Hf4CoAg in P4/mmm, (110) surface, 8.9 Å film by hybrid DFT (HSE06) => magnetic moment 0.12 μB/atom
PuI₃ in Cmcm by MVS => magnetic moment 1.25 μB/atom
Al₂V₂O₇ in C2/c by HISS => magnetic moment 0.18 μB/atom
Mn₃Co₇(101) surface in P4/mmm, slab thickness = 9.6 Å by DFT (PBEsol) (remark: not the ground state; doubtful) => magnetic moment 0.87 μB/atom
Fe₆PtPdNi₂(110) surface in P4mm, slab thickness = 5.6 Å by DFT (PBEsol) => magnetic moment 1.92 μB/atom
WNi₄ in C2/m by HISS (remark: doubtful: it relaxed to a cell whose proportions differ from the given one's by over 8%) => magnetic moment 0.75 μB/atom
Fe2Co3Pt4 in C2/m, (001) surface, 22.5 Å film by DFT (PBEsol) => magnetic moment 1.40 μB/atom
Fe₃PtPd₂(110) surface in Pmmm, slab thickness = 8.7 Å by BEEF-vdW => magnetic moment 1.67 μB/atom
Fe₁₁Si(010) surface in Cmmm, slab thickness = 11.8 Å by DFT (PBEsol) => magnetic moment 1.94 μB/atom
EuCuOSe(100) surface in P4/nmm, slab thickness = 3.9 Å by DFT (PBEsol) => magnetic moment 1.58 μB/atom
MnFe4Ni5 in P4/m, (110) surface, 11.7 Å film by DFT (PBEsol) => magnetic moment 1.67 μB/atom
V4Se7S in P3m1 by HSE06+D3(BJ) => magnetic moment 0.39 μB/atom
CaPdMnGe₂(100) surface in I4̄m2, slab thickness = 8.3 Å by r²SCAN+rVV10 => magnetic moment 0.73 μB/atom
Pt₂Ni(100) surface in I4/mmm, slab thickness = 6.8 Å by DFT (PBEsol) => magnetic moment 0.46 μB/atom
CoCu₂(110) surface in P2/m, slab thickness = 8.5 Å by hybrid DFT (HSE06) (remark: doubtful: the cells may be in different spin or electronic states, so their differences needn't come from the stated change) => magnetic moment 0.65 μB/atom
NbRu₂Fe(110) surface in P4/mmm, slab thickness = 11.0 Å by LDA (VWN) => magnetic moment 0.92 μB/atom
Co2Pt2NiAl, (010) film, about 7 Å thick (on the ordered crystal's own axes), with Cu for the outermost Al by DFT (PBEsol) => magnetic moment 0.74 μB/atom
RuIr₂Co, film, in (100) orientation,, ~8 Å thick ({110} of the parent tetragonal lattice) by DFT (LDA) => magnetic moment 0.13 μB/atom
TlNi₃O₆(100) surface in C2/m, slab thickness = 9.4 Å by DFT (LDA) => magnetic moment 0.19 μB/atom
Co₂Pd(101̄0) surface in P6̄2m, slab thickness = 3.9 Å by DFT (r2SCAN) => magnetic moment 1.51 μB/atom
Sr₂RuCuO₆(100) surface in I4/m, slab thickness = 10.5 Å by DFT (PBEsol) => magnetic moment 0.15 μB/atom
Fe₂Ge, film, in (110) orientation,, thickness ≈ 11 Å, Mn substituted for the outermost Fe by BEEF-vdW => magnetic moment 1.37 μB/atom
Cu3Au-type Mn₃Sb(111) surface, slab thickness = 8.7 Å by LDA+SOC => magnetic moment 1.90 μB/atom
HNiOCl(112̄0) surface in P6₃mc, slab thickness = 8.3 Å by DFT (r2SCAN) => magnetic moment 0.50 μB/atom
Co₂Si(110) surface in Pnma, slab thickness = 8.8 Å by DFT (LDA) => magnetic moment 0.38 μB/atom
Co₃NiCu₂(112̄0) surface in P6̄m2, slab thickness = 4.9 Å by DFT (r2SCAN) => magnetic moment 1.03 μB/atom
CrPdP in P-62m by rev-vdW-DF2+SOC => magnetic moment 1.00 μB/atom
La2FeCoO6 in R-3, (11-20) surface, 8.2 Å film by r²SCAN+rVV10 => magnetic moment 0.63 μB/atom
BaCoGe in P4/nmm by hybrid DFT (HSE06) => magnetic moment 0.10 μB/atom
NaMoF6 in Fm-3m, (001) surface, 12.6 Å film by HSE03 => magnetic moment 0.12 μB/atom
OsInO₄ in P2₁/c by SCAN => magnetic moment 0.42 μB/atom
PbFCl-type HoSF by DFT (r2SCAN) => magnetic moment 1.33 μB/atom